Simulation summary

Calculations on orthorhombic Zn₅SSe₃Te (#44) with LDA yield a mh* (harmonic average over directions) of 0.221 m0. Calculations on monoclinic Sn₃Ge₂SiN₈ (#6) with PBE (remark: doubtful) yield a mh* (harmonic average over directions) of 1.662 m0. Calculations on CaZn3O4 (C2/m) with LDA (remark: doubtful) yield a mh* (harmonic average over directions) of 0.841 m0. Calculations on monoclinic Sn₂GeN₄ (#11) with PBEsol (remark: doubtful) yield a mh* (harmonic average over directions) of 4.357 m0. Calculations on In4SeS3 (P1) (-0.75% biaxial strain in the (001) plane) with r²SCAN+D3(BJ) yield a mh* (harmonic average over directions) of 0.371 m0, an E(ε) − E(0) of 0.596 meV per atom and a direction-averaged in-plane stress σip (positive for tension) of -0.466 GPa. With rev-vdW-DF2, we obtain for monoclinic Ge₄SSe₂Te (#6) (under uniaxial strain of +1.5% in the [010] direction) a mh* (harmonic average over directions) of 0.301 m0, an E(ε) − E(0) of 0.822 meV per atom and a stress along the uniaxial loading direction (positive for tension) of 0.724 GPa. Calculations on orthorhombic PbZrO₃ (#38) with PBE yield a mh* (harmonic average over directions) of 0.620 m0. With r²SCAN, we obtain for Tl2LaLuS4 (C2/m) a mh* (harmonic average over directions) of 0.418 m0. With PBEsol, we obtain for rhombohedral SrCaO₂ (#166) (under uniaxial strain of -1.2% in the [0001] direction) a mh* (harmonic average over directions) of 0.824 m0. Calculations on monoclinic YInAlN₃ (#4) with mBJ (remark: doubtful) yield a mh* (harmonic average over directions) of 2.056 m0. With GLLB-SC, we obtain for rhombohedral GaAl₂InO₆ (#146) (remark: doubtful) a mh* (harmonic average over directions) of 2.059 m0. Calculations on PbCl2-type SnCl₂ (ε_biax = +4.5% in the (100) plane, all other strains zero) with vdW-DF yield a mh* (harmonic average over directions) of 1.964 m0, an E(ε) − E(0) of 13.93 meV per atom and a direction-averaged in-plane stress σip (positive for tension) of 1.487 GPa. Calculations on monoclinic SnGeSSe (#6) with r²SCAN+rVV10 yield a mh* (harmonic average over directions) of 0.466 m0. Calculations on GeSi2O6 (C2) (+1.5% uniaxial strain along [001], other dimensions held) with r²SCAN (remark: doubtful) yield a mh* (harmonic average over directions) of 3.735 m0. Calculations on tetragonal ZrHfO₄ (#115) with PBE (remark: doubtful) yield a mh* (harmonic average over directions) of 1.587 m0. Calculations on rhombohedral InMnBr₃ (#160) with PBE (remark: not the ground state; doubtful) yield a mh* (harmonic average over directions) of 0.439 m0. Calculations on orthorhombic LiGeNO (#29) with PBEsol yield a mh* (harmonic average over directions) of 0.821 m0. With PBEsol, we obtain for tetragonal HfZr₂TiO₈ (#82) (under uniaxial strain of +3% in the [001] direction) a mh* (harmonic average over directions) of 1.578 m0, an E(ε) − E(0) of 7.588 meV per atom and a stress along the uniaxial loading direction (positive for tension) of 7.530 GPa. Calculations on rutile-type CaBr2 (P42/mnm) (at 1 GPa) with GLLB-SC yield a mh* (harmonic average over directions) of 1.798 m0. With r²SCAN, we obtain for rhombohedral ZnCdGaAl₃O₈ (#160) ((0001) biaxial strain, ε = -0.75%) a mh* (harmonic average over directions) of 1.041 m0. Calculations on trigonal HfSi₇C₈ (#156) with GFN1-xTB (tight binding) yield a mh* (harmonic average over directions) of 1.651 m0. Calculations on trigonal YInAl₂O₆ (#164) (in the ScInAl₂O₆ lattice) with r²SCAN yield a mh* (harmonic average over directions) of 1.632 m0. With mBJ, we obtain for MgSnZn2O4 (P-42m) (+0.8% uniaxial strain along [001]) (remark: doubtful) a mh* (harmonic average over directions) of 2.006 m0. Calculations on monoclinic Ga₂PAs (#6) ((010) biaxial strain, ε = +1.2%) with PBE yield a mh* (harmonic average over directions) of 0.093 m0, an E(ε) − E(0) of 3.027 meV per atom and a direction-averaged in-plane stress σip (positive for tension) of 1.784 GPa. Calculations on tetragonal GeSi₅N₈ (#82) with r²SCAN (remark: doubtful) yield a mh* (harmonic average over directions) of 1.320 m0. With PBE, we obtain for rhombohedral YLuO₃ (#155) ((11-20) biaxial strain, ε = +2%) (remark: doubtful) a mh* (harmonic average over directions) of 2.981 m0. Calculations on orthorhombic GeHfO₄ (#65) with LDA yield a mh* (harmonic average over directions) of 1.642 m0. Calculations on NaCl-type CaSe with LDA yield a mh* (harmonic average over directions) of 0.377 m0. With LDA, we obtain for monoclinic Ge₄SSe₃ (#6) ((001) biaxial strain, ε = +2.4%) a mh* (harmonic average over directions) of 0.532 m0. Calculations on trigonal GaAl₂N₃ (#156) with PBE+D3 (remark: doubtful) yield a mh* (harmonic average over directions) of 0.574 m0. With LDA, we obtain for orthorhombic Sb₂Se₃ (#62) a mh* (harmonic average over directions) of 0.397 m0. With PBEsol, we obtain for K6Cl5Br (Cmmm) (remark: doubtful) a mh* (harmonic average over directions) of 1.174 m0.